Calculated properties

DFT (PBEsol) predicts that chalcopyrite magnesium silicon nitride has a frequency of the lowest Γ-point optical mode (negative values denote imaginary frequencies) of 290.0 cm-1, a ⟨ε_∞⟩ of 4.516, a directionally averaged long-wavelength refractive index of 2.125 and an optical birefringence (extraordinary minus ordinary) of 0.073.

PET-OMat-S (machine-learned potential) gives PtCoNi2Si8 [P4mm] a frequency of the lowest Γ-point optical mode (negative values denote imaginary frequencies) of 73.58 cm-1.

MACE-MPA-0 (machine-learned potential) predicts that Zr3GeO8 [C2/m] has a frequency of the lowest Γ-point optical mode (negative values denote imaginary frequencies) of 44.65 cm-1.

DFT (PBEsol) predicts that Th3Ge2 [P4/mbm] (-1.5% biaxial strain in the (001) plane) has a frequency of the lowest Γ-point optical mode (negative values denote imaginary frequencies) of 61.23 cm-1.

r2SCAN meta-GGA gives LiRh2As [Fm-3m] (at 6 GPa) a frequency of the lowest Γ-point optical mode (negative values denote imaginary frequencies) of 177.2 cm-1.

DFT (PBE) predicts that a 2D sheet of W2SeTe3 (+1.5% uniaxial strain in its plane, at right angles to a shortest lattice vector) has a frequency of the lowest Γ-point optical mode (negative values denote imaginary frequencies) of 72.02 cm-1.

DFT (PBEsol) predicts that thallium gallium telluride [I4/mcm] (-4.5% uniaxial strain along [001]) has a frequency of the lowest Γ-point optical mode (negative values denote imaginary frequencies) of 20.75 cm-1.

DFT (PBE) predicts that zirconium diselenide [I-42d] has a frequency of the lowest Γ-point optical mode (negative values denote imaginary frequencies) of 42.08 cm-1.

DFT (PBEsol) gives Zn2SSe [P-4m2] (-0.8% biaxial strain in the (001) plane) a frequency of the lowest Γ-point optical mode (negative values denote imaginary frequencies) of 70.62 cm-1 and a ⟨ε_∞⟩ of 6.709.

MACE-MPA-0 (machine-learned potential) gives Hf2ZrVO8 [Pmm2] a frequency of the lowest Γ-point optical mode (negative values denote imaginary frequencies) of -200.8 cm-1.

PET-MAD-S 1.6 (machine-learned potential) predicts that Ta3WNbC5 [Imm2] has a frequency of the lowest Γ-point optical mode (negative values denote imaginary frequencies) of -63.38 cm-1.

revPBE predicts that Si2GeSn [P-4m2] (-2% biaxial strain in the (001) plane) has a frequency of the lowest Γ-point optical mode (negative values denote imaginary frequencies) of 81.82 cm-1.